First-principles data

According to r2SCAN+rVV10, SmNdCl₃ (space group C2/m) has an electron effective mass of 1.70 m_e.

At the r2SCAN+rVV10 level, Y8Si3PTe4 (space group R-3m) shows an interband imaginary permittivity ε″ at 3 eV of 8.5 and an interband imaginary permittivity ε″ at 5 eV of 10.

According to r2SCAN+rVV10, C₁₈H₂₀MnN₄O₆S₂ (space group P1̄) has an electron m* at 14° relative to the a–b plane normal of 2.8 m_e, a m_e* at 6° from b of 5.2 m_e and an effective mass of electrons at an angle of 5° to the normal of the (100) plane of 20 m_e.

At the DFT (r2SCAN) level, Zr2CoSi (space group P21/m) shows an E_f of -0.61 eV atom⁻¹.

According to r2SCAN+rVV10, PtC₁₀N₂H₈Cl₄ (space group P1̄) has a number of 2p electrons per carbon atom in filled states of 2.7, a normalized first moment of the occupied C 2p projected density of states about the VBM of -5.70 eV, a number of 3p electrons per chlorine atom in filled states of 5.3 and a normalized first moment of the occupied Cl 3p projected density of states about the VBM of -2.90 eV.

At the r2SCAN shifted to the HSE06 gap with spin–orbit coupling level, AuLiI₂ (space group R3̄m) shows an index of refraction at 589 nm for light polarized perpendicular to the c-axis of 1.98 and an index of refraction for c-polarized light (589 nm) of 2.50.

According to DFT (r2SCAN), PuSeF (space group P2₁/m) has a valence-band separation E_v1 − E_v2 within the VBM spin channel of 0.37 eV.

According to DFT (r2SCAN), VNbCu₆Se₈ (space group P4̄2m) has a band gap E_g neglecting spin-orbit coupling (r2SCAN) of 1.06 eV.

According to DFT (r2SCAN), Rh₅Ge₃ (space group Pbam) has a modulus of rigidity (G) of 61.0 GPa, an elastic modulus of 165 GPa, a Poisson ratio (ν) of 0.35, a ρ_calc of 10.7 g/cm³, a modulus of hydrostatic compression of 172 GPa and a universal elastic anisotropy (A_U) of 0.79. In experiments on Rh5Ge3 (Pbam), the density is 10.6 g/cm³ (orthorhombic, pycnometry).

According to DFT (r2SCAN), PtAgLiCl₆ (space group P3̄1c) has an E above hull of 17 meV/atom, a cohesive energy per atom of 2.97 eV atom⁻¹, a ρ_calc of 4.38 g/cm³ and a formation energy with SOC of -0.985 eV atom⁻¹.

According to r2SCAN+rVV10, CdCsAsS₃ (space group P2₁/c) has an electron effective mass of 2.00 m_e.

According to r2SCAN+rVV10, Np₂LiCl₁₁ (space group Ibam) has a Bader partial charge averaged over Li sites of 0.93 e, a Bader partial charge averaged over Np sites of 2.37 e and a Bader partial charge averaged over Cl sites of -0.52 e.

At the r2SCAN+rVV10 level, Y₄La₂Sb₃N₂ (space group I4/mmm) shows an electric field gradient V_zz at La of -13.1 ×10²¹ V/m², an asymmetry parameter of the electric field gradient at La of 0.00, a magnitude of the La quadrupole coupling constant of 65.4 MHz, a max. NQR freq. (La) of 14.0 MHz, an electric field gradient V_zz at Y of -15.7 ×10²¹ V/m² and an asymmetry parameter of the electric field gradient at Y of 0.09.

At the DFT (r2SCAN) level, thortveitite-type Sc2Ge2O7 (space group C2/m) shows an electric field gradient V_zz at Sc of 3.07 ×10²¹ V/m², an asymmetry parameter of the electric field gradient at Sc of 0.83, a magnitude of the Sc quadrupole coupling constant of 16.3 MHz, a max. NQR freq. (Sc) of 3.23 MHz, an electric field gradient V_zz at Ge of 5.33 ×10²¹ V/m² and an asymmetry parameter of the electric field gradient at Ge of 0.09.

According to r2SCAN+rVV10, GaInHgSe₄ (space group I4̄) has a valence-band hole effective mass within the ab plane of 0.71 m_e and a hole effective mass along the c axis of 0.75 m_e.

According to r2SCAN+rVV10, Sc₂Rb₂Sb₂S (space group I4/mmm) has a perceptual lightness L* of 65, a CIELAB a* of -4, a yellowness (b*) of -5 and a metric chroma C*_ab of 6.

At the DFT (r2SCAN) level, Zr₃Mg₄ (space group I4/mmm) shows an elastic tensor component C11 of 120 GPa, an elastic tensor component C12 of 19.8 GPa, an elastic tensor component C13 of 48.6 GPa, an elastic tensor component C33 of 70.2 GPa, an elastic tensor component C44 of 60.3 GPa and an elastic tensor component C66 of 16.1 GPa.

According to DFT (r2SCAN), OsCa₂Na₃O₆ (space group C2/m) has a mean Bader atomic volume of sodium of 8.3 Å³, a mean Bader atomic volume of calcium of 11.4 Å³, a mean Bader atomic volume of osmium of 11.3 Å³ and a mean Bader atomic volume of oxygen of 15.4 Å³.

At the r2SCAN+U+rVV10 level, Mn₃CdCl₈ (space group R3̄m) shows a Néel temperature T_N of 5.7 K, a T_MFA of 12 K, a paramagnetic Curie–Weiss temperature of 8.1 K, a magnon band width of 2.3 meV, a maximum magnon velocity of 0.17 km/s and a magnon velocity (minimum) of 0.08 km/s.

According to r2SCAN+rVV10, C₁₂H₁₁N₃O₅ (space group P2₁) has an E above hull of 290 meV/atom, a cohesive energy per atom of 5.02 eV atom⁻¹ and a ρ_calc of 1.60 g/cm³.

According to r2SCAN+rVV10, Bi₂Eu₃Na₃Sb (space group P6̄2m) has a number of 5d electrons per europium atom in filled states of 1.3, a number of 4f electrons per europium atom in filled states of 7.0, a normalized first moment of the occupied Eu 4f projected density of states about the VBM of -0.18 eV, a number of 6s electrons per bismuth atom in filled states of 1.6, a normalized first moment of the occupied Bi 6s projected density of states about the VBM of -10.61 eV and a number of 6p electrons per bismuth atom in filled states of 4.0.

At the DFT (r2SCAN) level, ScGe₂ (space group I4₁/amd) shows an interband imaginary permittivity ε″ at 0.5 eV of 83, an interband imaginary permittivity ε″ at 0.75 eV of 45, an interband imaginary permittivity ε″ at 1 eV of 33, an interband imaginary permittivity ε″ at 1.25 eV of 29, an interband imaginary permittivity ε″ at 1.5 eV of 23 and an interband imaginary permittivity ε″ at 2 eV of 18.

At the DFT (r2SCAN) level, RhSbTe (space group Pca2₁) shows a b-axis hole effective mass of 0.29 m_e, an effective mass of holes in the a direction of 0.32 m_e and a hole effective mass along the c axis of 0.36 m_e.

At the DFT (r2SCAN) level, Sr2PtAg3Sn4 (space group P-4m2) shows a ρλ along the worst axis of 37.3 ×10⁻¹⁶ Ω m².